DFT results

Calculations on monoclinic MnCrIr<sub>2</sub>O<sub>5</sub>F<sub>3</sub> in P2<sub>1</sub>/c, no. 14 with r²SCAN+U yield a G of 71 GPa and a modulus of elasticity of 187 GPa.

Calculations on L12 TaCo<sub>3</sub> in Pm-3m, no. 221 with r2SCAN yield a G of 91 GPa and a modulus of elasticity of 243 GPa.

With r2SCAN, we obtain for orthorhombic TiPt in Cmcm, no. 63 (non-spin-polarized) a G of 66 GPa and a modulus of elasticity of 176 GPa.

Calculations on monoclinic lithium orthoantimonate in C2/c, no. 15 with r2SCAN yield a G of 52.6 GPa and a modulus of elasticity of 129 GPa.

Calculations on rhombohedral CuNbN<sub>2</sub> in R-3m, no. 166 with r2SCAN yield a G of 62.2 GPa and a modulus of elasticity of 170 GPa.

Calculations on Hf2TaW2C5 in I4/mmm with r2SCAN yield a G of 208 GPa and a modulus of elasticity of 510 GPa.

With r²SCAN+rVV10, we obtain for monoclinic Tl<sub>2</sub>PbZrS<sub>4</sub> in C2/c, no. 15 a G of 26 GPa and a modulus of elasticity of 65 GPa.

With r2SCAN, we obtain for tetragonal TiPtCu in I4mm, no. 107 a G of 63 GPa and a modulus of elasticity of 170 GPa.

Calculations on triclinic CsAlTi<sub>2</sub>O<sub>6</sub> in P-1, no. 2 with r²SCAN+rVV10 yield a G of 35.8 GPa and a modulus of elasticity of 93.8 GPa.

Calculations on rhombohedral SrC<sub>6</sub> in R-3m, no. 166 with r2SCAN yield a G of 98 GPa and a modulus of elasticity of 239 GPa.

With r2SCAN, we obtain for cubic LiGdMgSn in F-43m, no. 216 a G of 15.1 GPa and a modulus of elasticity of 40 GPa.

Calculations on Ti2VB4C in P3m1 with r2SCAN yield a G of 238 GPa and a modulus of elasticity of 550 GPa.

With r²SCAN+U, we obtain for tetragonal NiSb<sub>2</sub>O<sub>4</sub> in P4<sub>2</sub>/mbc, no. 135 a G of 22 GPa and a modulus of elasticity of 59 GPa.

With r2SCAN, we obtain for Eu3SnN in Pm-3m a G of 37.9 GPa and a modulus of elasticity of 94 GPa.

Calculations on hexagonal BaAuPb in P-6m2, no. 187 with r2SCAN yield a G of 20 GPa and a modulus of elasticity of 51 GPa.

With r2SCAN, we obtain for tetragonal EuTaWO<sub>6</sub> in P4mm, no. 99 a G of 91 GPa and a modulus of elasticity of 239 GPa.

With r2SCAN, we obtain for rhombohedral ordered Li<sub>4</sub>Sn<sub>0.5</sub>Si<sub>0.5</sub> in R3m, no. 160 a G of 20 GPa and a modulus of elasticity of 47 GPa.

With r2SCAN, we obtain for trigonal PbSnAs<sub>2</sub> in P3m1, no. 156 a G of 19 GPa and a modulus of elasticity of 48 GPa.

Calculations on orthorhombic Fe<sub>3</sub>CoB<sub>2</sub> in Fmm2, no. 42 with r2SCAN yield a G of 142 GPa and a modulus of elasticity of 358 GPa.

With r2SCAN, we obtain for IrBi2 in P-31m a G of 26 GPa and a modulus of elasticity of 72 GPa.

Calculations on hexagonal LuCoSi in P-62m, no. 189 with r2SCAN yield a G of 75 GPa and a modulus of elasticity of 183 GPa.

Calculations on tetragonal Si<sub>5</sub>B<sub>2</sub>S in I-42m, no. 121 with PBE yield a G of 79 GPa and a modulus of elasticity of 191 GPa.

With r²SCAN+rVV10, we obtain for Cs2Pb3S4 in C2/c a G of 10 GPa and a modulus of elasticity of 24 GPa.

Calculations on monoclinic Pb<sub>2</sub>YSbO<sub>6</sub> in C2/c, no. 15 with r2SCAN yield a G of 58 GPa and a modulus of elasticity of 149 GPa.

With r2SCAN, we obtain for orthorhombic EuRhIn in Pnma, no. 62 a G of 25 GPa and a modulus of elasticity of 68 GPa.

Calculations on cubic NbRu<sub>3</sub>B in Pm-3m, no. 221 with r2SCAN yield a G of 181.1 GPa and a modulus of elasticity of 448 GPa.

With r2SCAN, we obtain for monoclinic yttrium metaborate in P2<sub>1</sub>, no. 4 a G of 91 GPa and a modulus of elasticity of 228 GPa.

With r2SCAN, we obtain for Ti4Be3Si3 in Amm2 a G of 102 GPa and a modulus of elasticity of 247 GPa.

With r2SCAN, we obtain for FeTlO3 in Pnma, No. 62 a G of 69 GPa and a modulus of elasticity of 184 GPa.

With r2SCAN, we obtain for MnRuRhSb in F-43m a G of 55 GPa and a modulus of elasticity of 150 GPa.

Calculations on tetragonal TlNi<sub>2</sub>Se<sub>2</sub> in I4/mmm, no. 139 (non-spin-polarized) with r2SCAN yield a G of 14 GPa and a modulus of elasticity of 38 GPa.

Calculations on rhombohedral CrSn<sub>2</sub>NbO<sub>6</sub> in R3, no. 146 with r²SCAN+rVV10 yield a G of 29 GPa and a modulus of elasticity of 69 GPa.